{"formula": "ZrSiO4", "sg": "I41/amd", "case": "interstitial Mg", "xc": "DD-RSH-CAM", "Mg–O nearest-neighbour bond length for charge +2 [Å]": 1.89, "Mg–O nearest-neighbour bond length for charge +1 [Å]": 1.90, "Mg–O nearest-neighbour bond length for charge 0 [Å]": 1.85}